Computed values

formula; space group; case; theory; remark; result
monoclinic Y4N2STeSe; Cm; -; AK13; -; reciprocal of the direction-averaged inverse hole effective mass 0.593 m0
tetragonal MgAg2TiS4; I-4; -; HSE; -; reciprocal of the direction-averaged inverse hole effective mass 1.089 m0
monoclinic Cu3Al2InSe6; C2; -; optB88-vdW; -; "reciprocal of the direction-averaged inverse hole effective mass 0.359 m0; energy of mixing ΔE_mix (reference states: CuAlSe2 and CuInSe2, both in space group P-4m2) -8.494 meV per atom"
rhombohedral Pb2HfZrO6; R-3; -; LDA; -; reciprocal of the direction-averaged inverse hole effective mass 0.707 m0
monoclinic BaSrHf2O6; Pm; -; LDA; doubtful; reciprocal of the direction-averaged inverse hole effective mass 4.445 m0
rhombohedral uranyl fluoride (UO2F2); R-3m; free-standing 2D crystal, 3-layer stack; rVV10+SOC; -; reciprocal of the direction-averaged inverse hole effective mass 4.589 m0
monoclinic Ca2LaTaO6; C2/m; -; vdW-DF-C09; -; reciprocal of the direction-averaged inverse hole effective mass 2.277 m0
TiPtO4; I41md; -; BEEF-vdW; -; reciprocal of the direction-averaged inverse hole effective mass 1.482 m0
monoclinic La3NOS2; C2/m; -; vdW-DF; doubtful; reciprocal of the direction-averaged inverse hole effective mass 3.111 m0
orthorhombic Na3BaSr2AsSb2; Amm2; -; MS0; -; "reciprocal of the direction-averaged inverse hole effective mass 0.314 m0; energy of mixing ΔE_mix (reference states: Na3Ba3AsSb2 and Na3Sr3AsSb2, both in space group P-62m) 1.478 meV per atom"
monoclinic Zn3Si2GeP6; C2; -; HSE; -; "reciprocal of the direction-averaged inverse hole effective mass 0.279 m0; GH 56.02 GPa; Young's modulus E in the Hill approximation 139.1 GPa; energy of mixing ΔE_mix (reference states: ZnGeP2 and ZnSiP2, both in space group P-4m2) -0.578 meV per atom; Poisson's ratio from the Hill-averaged bulk and shear moduli 0.241; longitudinal sound velocity vl (polycrystalline) 6.712 km/s"
GeSb2Se4; Cm; -; rev-vdW-DF2; doubtful: the gap is so narrow that the bands may be inverted; reciprocal of the direction-averaged inverse hole effective mass 0.163 m0